{"formula": "Al5Ag", "sg": "C2/m, No. 12", "xc": "HSE12s", "volume per atom [Å³/atom]": 16.6}